Simulation summary

BaCu2GeS4 (I-42m)
functional: RS-DDH
optical transition energy (median): 6.769 eV

CdPbSn₄Se₆ (C2/m)
functional: r2SCAN
optical transition energy (median): 2.257 eV

Rb₂GeBr₃Cl₂I (P1), Cm chemical order, 40% hetero-pairs
functional: PBEsol
optical transition energy (median): 6.801 eV
total energy minus that of the Cm configuration in which 60% of pairs are unlike: 1.201 meV/atom

SnAg₂SrS₃Se (P2₁)
functional: evGW0@r2SCAN
optical transition energy (median): 6.029 eV

bismuth(III) fluoride (BiF₃) (P6₃/mmc), under 10 GPa pressure
functional: BEEF-vdW
optical transition energy (median): 8.168 eV

2H-tungsten(IV) telluride (P6₃/mmc), under 4 GPa pressure
functional: r2SCAN+rVV10
optical transition energy (median): 3.632 eV

ZnGa2S2TeSe (P1)
functional: SCAN
optical transition energy (median): 5.414 eV

Cu₂SiSe₃ (Cc)
functional: HSE06
optical transition energy (median): 4.871 eV

C₄Se₆ (P2₁/c)
functional: HSE06+BSE
optical transition energy (median): 4.592 eV

bismuth selenide chloride (BiSeCl) (P2₁/m)
functional: vdW-DF2
optical transition energy (median): 3.608 eV

Ge₂TeS₃ (C2), under uniaxial strain of -0.5% in the [010] direction
functional: PBEsol
optical transition energy (median): 4.482 eV
strain energy Es: 0.086 meV/atom
uniaxial stress σ (positive in tension): -0.092 GPa

Mg2PbO4 (C2/m)
functional: PBEsol
optical transition energy (median): 6.496 eV

Ga2SSe2 (I41md), at 2 GPa
functional: PBEsol
optical transition energy (median): 5.407 eV

ZnN₆ (C2)
functional: r2SCAN+D4
optical transition energy (median): 6.211 eV

SrSbAsO₆ (P3̄1m)
functional: HSEsol
optical transition energy (median): 11.64 eV

cadmium germanium diphosphide chalcopyrite, +2.4% (110) biaxial strain
functional: PBEsol
optical transition energy (median): 3.280 eV
strain energy Es: 10.92 meV/atom
mean in-plane stress σ∥ (positive = tensile): 3.290 GPa